DFT results

As1 Er2 O2 (I4/mmm, #139) / SevenNet-l3i5 (machine-learned potential) / compression modulus: 74 GPa
Cd1 La2 O6 V1 (R-3, #148), constrained to the MgLa2VO6 lattice / PET-OMat-S (machine-learned potential) / lowest zone-center optical phonon frequency (negative if imaginary): -63.21 cm⁻¹
Be1 Bi4 Cd1 Ge2 (I-4, #82), constrained to the BeCdSn2Bi4 lattice / SG4 / DOS within ~0.2 eV of EF: 0.173 states/eV per atom
ordered Mg0.75Zn0.25Se0.25Te0.75 (Cm, #8), biaxially strained by +1.5% in the (100) plane, cell otherwise fixed / DFT (r2SCAN) / lowest zone-center optical phonon frequency (negative if imaginary): 44.87 cm⁻¹
Mo3In (P4/mmm) / hybrid DFT (HSE06) / DOS within ~0.2 eV of EF: 0.424 states/eV per atom / mean carrier speed at the Fermi energy: 4.223 10⁵ m/s / G_VRH: 89.04 GPa / E_VRH: 228.7 GPa / elastic stiffness constant C11: 269.9 GPa / elastic stiffness constant C12: 148.8 GPa
C3 Ti4 (I4/mmm, #139) / DFT (r2SCAN) / DOS within ~0.2 eV of EF: 0.359 states/eV per atom
ordered Hf0.5Ti0.5Al (P4/mmm, #123) / DFT (LDA) / volume per atom: 16.6 Å^3/atom
Ni2 Ti1 (Fd-3m, #227), under uniaxial strain of +0.8% in the [001] direction / EAM (force field) (remark: without LO-TO splitting) / highest Γ-point phonon frequency: 403 cm⁻¹
Y3CuSe6 (P-1) / DFT (r2SCAN) / ρ: 5.278 g/cm3 / avg. NN distance rNN: 2.624 Å / length of lattice vector a: 4.279 Å / b: 6.969 Å / unit-cell edge length c: 8.762 Å / mean radius of the first coordination shell around the selenium site: 2.723 Å
Cd1 Pb3 Se3 Te1 (R3m, #160) / PET-MAD-S 1.6 (machine-learned potential) (remark: without LO-TO splitting) / highest Γ-point phonon frequency: 170 cm⁻¹
Ge1 Ta1 Ti1 (P-62m, #189), constrained to the ZrTiGe lattice / DFT-PBEsol (remark: doubtful) / bulk resistivity at room temperature: 194.8 μΩ cm
Br5 Cs1 Mg1 Rb2 (Immm, #71), -1.5% biaxial strain parallel to (100) / r2SCAN+D3(BJ) / total (electronic + ionic) dielectric constant: 5.9
O4 Sc4 Zr1 (I4/m, #87) / SevenNet-0 (machine-learned potential) (remark: without LO-TO splitting) / highest Γ-point phonon frequency: 326 cm⁻¹
molybdenum monocarbide (Cmcm, #63) / PET-OMAD-S (machine-learned potential) / lowest zone-center optical phonon frequency (negative if imaginary): 109.8 cm⁻¹
Bi2 Ge1 Te4 (R-3m, #166) / r2SCAN+rVV10 / length of lattice vector a: 4.335 Å / unit-cell edge length c: 41.88 Å / ρ: 7.315 g/cm3 / avg. NN distance rNN: 3.027 Å; vs experiment: a = 4.322 Å (trigonal), density = 7.54 g/cm³ (hexagonal)
B6 Sc2 Ti1 (P6/mmm, #191) / hybrid DFT (HSE06) (remark: doubtful: it includes the strain energy of another functional's geometry) / formation enthalpy: -0.98 eV atom⁻¹
Bi1 Br6 Na2 Rb1 (R3, #146) / DD-PBE0 / computed bandgap: 5.56 eV
RbSnP (R3m) / WC (remark: doubtful) / electron effective mass m*: 0.11 m_0
Ge2 Nb1 Sb2 Zr1 (P4mm, #99) / DFT-PBEsol / elastic stiffness constant C33: 246.9 GPa / elastic stiffness constant C44: 91.94 GPa / Poisson's ratio (Voigt–Reuss–Hill average): 0.208 / longitudinal acoustic velocity (polycrystalline average): 5.442 km/s / polycrystalline shear wave velocity: 3.303 km/s / Debye temperature ΘD from the average sound velocity: 403.1 K
ordered CaSi1.5Ge0.5O5 (P-1, #2) / DFT (r2SCAN) / electron effective mass m*: 0.49 m_0
B1 Ga1 N2 (P-4m2, #115) / DFT-PBEsol / G_VRH: 179.9 GPa / E_VRH: 440.0 GPa / maximum phonon frequency at Γ (simulation cell): 934.8 cm⁻¹ / Poisson's ratio (Voigt–Reuss–Hill average): 0.223 / longitudinal acoustic velocity (polycrystalline average): 9.676 km/s / polycrystalline shear wave velocity: 5.776 km/s
Nb1 Sb4 (C2/c, #15) / hybrid DFT (HSE06) / computed bandgap: 0.00 eV
Sc2 Si1 Te1 (R-3m, #166), +1% biaxial strain parallel to (10-10) / HSE03+SOC / computed bandgap: 0.00 eV
Bi1 Sb2 Sc1 Se2 Te4 (Pm, #6), biaxially strained by +1.5% in the (010) plane, cell otherwise fixed / DD-RSH-CAM / computed bandgap: 0.95 eV